Calculated properties

sinoite (N$_2$OSi$_2$), N-on-O antisite adjacent to an O-on-N antisite, charge +1, spin 1/2, about C1 symmetry, nucleus: N with 2 Si at 1.66 to 1.70 Å, part of the defect and with the most spin by DD-PBE0 on HSE06 geometries => isotropic ¹⁴N hyperfine coupling a 28.8 MHz, axial ¹⁴N hyperfine coupling b (A∥ = a + 2b) 38.3 MHz, quadrupole coupling eQVzz/h of ¹⁴N 5.53 MHz, net spin on the atom (in its Voronoi cell) 0.835 electrons
c-BN, B-on-N antisite, charge -1, spin 1/2, about C3v symmetry, nucleus: N with 4 B at 1.56 Å, 5.04 Å from the atom with the most spin, mean of 3 alike by DD-PBE0 on HSE06 geometries => isotropic ¹⁴N hyperfine coupling a 0.89 MHz, axial ¹⁴N hyperfine coupling b (A∥ = a + 2b) 0.23 MHz, quadrupole coupling eQVzz/h of ¹⁴N -0.12 MHz, net spin on the atom (in its Voronoi cell) 0.003 electrons
wurtzite AlN (P63mc), Mg on Al's site next to Ti on Al's site, charge +1, spin 1/2, about Cs symmetry, nucleus: N with 4 Al at 1.89 to 1.90 Å, 2.91 Å from the atom with the most spin by HSE => isotropic ¹⁴N hyperfine coupling a 2.64 MHz, axial ¹⁴N hyperfine coupling b (A∥ = a + 2b) 3.40 MHz, quadrupole coupling eQVzz/h of ¹⁴N 0.42 MHz, field-gradient asymmetry η 0.08, net spin on the atom (in its Voronoi cell) 0.060 electrons, net s spin on the atom (in its PAW sphere) 0.002 electrons
HfSiO4 (I41/amd), N on O's site next to N on O's site, charge +1, spin 1/2, about C1 symmetry, nucleus: N with 1 N at 1.37 Å, 1 Si at 1.78 Å and 1 Hf at 2.14 Å, part of the defect and with the most spin by DD-PBE0 on HSE06 geometries (remark: a lower, rearranged state exists) => isotropic ¹⁴N hyperfine coupling a 28.9 MHz, axial ¹⁴N hyperfine coupling b (A∥ = a + 2b) 31.5 MHz, quadrupole coupling eQVzz/h of ¹⁴N -4.27 MHz, net spin on the atom (in its Voronoi cell) 0.613 electrons
hexagonal GaN, Ga-site Ca adjacent to Ga-site Sc, charge 0, spin 1/2, about C1 symmetry, nucleus: N with 4 Ga at 1.92 to 1.96 Å, 2.88 Å from the atom with the most spin by PBEsol on HSE06 geometries => isotropic ¹⁴N hyperfine coupling a 2.11 MHz, axial ¹⁴N hyperfine coupling b (A∥ = a + 2b) 3.29 MHz, quadrupole coupling eQVzz/h of ¹⁴N 0.25 MHz, net spin on the atom (in its Voronoi cell) 0.062 electrons
β-N$_4$Si$_3$, interstitial Ir atom, charge 0, spin 1/2, about C1 symmetry, nucleus: N with 3 Si at 1.74 to 1.79 Å and 1 Ir at 2.43 Å, 2.43 Å from the atom with the most spin by PBEsol on HSE06 geometries => isotropic ¹⁴N hyperfine coupling a 27.6 MHz, axial ¹⁴N hyperfine coupling b (A∥ = a + 2b) 7.36 MHz, quadrupole coupling eQVzz/h of ¹⁴N -1.14 MHz, net spin on the atom (in its Voronoi cell) 0.143 electrons
beta-Ga$_2$O$_3$ (C2/m), Ga-site Ge adjacent to O-site N, charge +1, spin 1/2, on the Ga site with 4 O at a mean 1.84 Å and the O site with 3 Ga at a mean 1.87 Å, about C1 symmetry, nucleus: N with 1 Ge at 1.83 Å and 2 Ga at 1.91 to 2.01 Å, part of the defect and with the most spin by r2SCAN on HSE06 geometries (remark: in a test radical the isotropic part was over 25% off the all-electron value) => isotropic ¹⁴N hyperfine coupling a 60.9 MHz, axial ¹⁴N hyperfine coupling b (A∥ = a + 2b) 40.6 MHz
α-quartz O$_2$Si (P3$_2$21), Si-site Hf adjacent to O-site N, charge +1, spin 1, about C1 symmetry, nucleus: N with 1 Si at 1.81 Å and 1 Hf at 2.33 Å, part of the defect and with the most spin by r2SCAN on HSE06 geometries (remark: in a test radical the isotropic part was over 25% off the all-electron value) => isotropic ¹⁴N hyperfine coupling a 49.5 MHz, axial ¹⁴N hyperfine coupling b (A∥ = a + 2b) -22.0 MHz
4H-SiC (P63mc), Ti on Si's site next to interstitial N, 4H polytype, charge +2, spin 1/2, on the quasi-cubic site of Si, about Cs symmetry, nucleus: N with 1 C at 1.26 Å, 1 Si at 1.83 Å and 1 Ti at 2.15 Å, part of the defect and with the most spin by HSE => isotropic ¹⁴N hyperfine coupling a 23.7 MHz, axial ¹⁴N hyperfine coupling b (A∥ = a + 2b) 29.4 MHz, quadrupole coupling eQVzz/h of ¹⁴N 2.19 MHz, field-gradient asymmetry η 0.66, net spin on the atom (in its Voronoi cell) 0.522 electrons, net s spin on the atom (in its PAW sphere) 0.015 electrons